Simulation summary

Mg3Zn2 [Immm, No. 71] by SCAN → density of states within about 0.4 eV of the Fermi level 0.309 states/eV per atom
Pb2SSe [I41/amd], at 2 GPa by GGA-PBEsol → volume 26 Å³ per atom
CuAlF4 [I-4, No. 82] by HSE06 (remark: doubtful: it relaxed to a cell whose proportions differ from the given one's by over 8%; without LO-TO splitting) → highest zone-center phonon 783 cm⁻¹
CdZnSSe [R3m, No. 160] by GGA-PBEsol (remark: without LO-TO splitting) → highest zone-center phonon 300 cm⁻¹
NbVW [P4/nmm, No. 129] by MACE-MPA-0 (machine-learned potential) → volume 16 Å³ per atom
LaTeF [P4/nmm, No. 129] by PET-MAD-S 1.6 (machine-learned potential) → volume 24 Å³ per atom
SrCu3 [R-3m, No. 166] by GGA-PBEsol → volume 19 Å³ per atom
Y2PdZnO6 [R-3, No. 148] by r2SCAN+rVV10 → formation energy -2.5 eV per atom
IrPt [P4/nmm, No. 129], on the lattice of FePt by HSE06 (remark: doubtful: it relaxed to a cell whose proportions differ from the given one's by over 8%; without LO-TO splitting) → highest zone-center phonon 215 cm⁻¹
Ti2IrAl3 [R-3m, No. 166] by SevenNet-0 (machine-learned potential) → lowest optical phonon at the zone centre (negative if imaginary) 62.71 cm⁻¹
SrCa3Hg2Ge2 [P-4m2] by MACE-MPA-0 (machine-learned potential) → elastic Debye temperature 228.2 K
SiO2 [P21/c, No. 14], +0.75% biaxial strain in the (100) plane by mTASK → theoretical band gap 9.4 eV; vs experiment: unstrained SiO2 (phase not stated): band gap 9.0 eV (indirect)
ScInSSe [R3m, No. 160] by PET-OMat-S (machine-learned potential) → volume 25 Å³ per atom
inverse Heusler Ti2CoAl by TASK (remark: doubtful) → density of states within about 0.2 eV of the Fermi level 0.632 states/eV per atom, mean Fermi velocity 2.229 10⁵ m/s, spin polarisation near the Fermi level 87.20 %, largest spin moment on one atom 1.510 μB
ZrTi2Se6 [P-3m1, No. 164] by r2SCAN+D3(BJ) → lowest optical phonon at the zone centre (negative if imaginary) 23.88 cm⁻¹
CaPb4Se5 [I4/m, No. 87] by r2SCAN+rVV10+SOC → formation energy -0.9 eV per atom
Y3Si2N3O4 [I-4m2, No. 119] by HSE06 → theoretical smallest direct gap 3.660 eV, hole mass (harmonic mean over directions) 0.963 m_e
Y3Zn2Ga [P4/mmm, No. 123] by PET-OMat-S (machine-learned potential) → shear modulus (Hill average) 30.74 GPa, Young's modulus (Hill average) 78.42 GPa, elastic constant C11 79.85 GPa, elastic constant C12 46.01 GPa, elastic constant C13 47.97 GPa, elastic constant C33 80.09 GPa
TiNiGe [Pnma, No. 62], +2% uniaxial strain along [010], other dimensions held by r²SCAN → mean distance to the nearest neighbour 2.458 Å, shortest distance from Ge to its first shell of neighbours 2.373 Å, longest distance from Ge to its first shell of neighbours 2.705 Å
MoCuAl2 [P4/mmm, No. 123] by OFR2 → formation energy -0.2 eV per atom
TaAu [P4/nmm] by GGA-PBEsol → lowest optical phonon at the zone centre (negative if imaginary) 50.99 cm⁻¹
Mg2GeZnO4 [Pmm2] by r2SCAN+D3(BJ) → theoretical band gap 1.8 eV
Rb2N3I [P4/mbm, No. 127] by PET-MAD-S 1.6 (machine-learned potential) → formation energy -0.8 eV per atom
Ca2CdNi2 [Immm, No. 71] by GGA-PBEsol → bulk modulus 63 GPa
Ge4SeTe3 [P4/mmm, No. 123] by PET-OMAD-S (machine-learned potential) → elastic constant C44 15.54 GPa, Poisson's ratio (Hill average) 0.276, longitudinal speed of sound in a polycrystal 3.968 km/s, transverse speed of sound in a polycrystal 2.208 km/s, elastic Debye temperature 251.3 K
TaVGe [P4/nmm, No. 129] by r²SCAN → lattice constant a 3.587 Å, lattice constant c 7.068 Å, density 11.12 g/cm³, mean distance to the nearest neighbour 2.578 Å
Rb2K2Na4SeS3 [I4mm, No. 107] by optB88-vdW (remark: doubtful: it includes the strain energy of another functional's geometry) → energy of mixing from RbKNa2Se2 and RbKNa2S2 in the P4mm structure 5.511 meV/atom
ThOsH6 [R-3m] by PBEsol0 → theoretical band gap 3.9 eV
CaPbHf2O6 [Imm2], +1% biaxial strain in the (100) plane by BLYP → theoretical smallest direct gap 3.565 eV
K2NaLiTe2 [P-4m2] by mTASK (remark: doubtful) → electron effective mass 0.69 electron masses
HgSc4As4S [R3m] by r²SCAN → density 4.241 g/cm³, mean distance to the nearest neighbour 2.579 Å, lattice constant a 4.303 Å, lattice constant c 52.17 Å, mean distance from the Sc site to its 4 nearest neighbours 2.620 Å
MgCdPb2N4 [I-4, No. 82] by r²SCAN → volume 16 Å³ per atom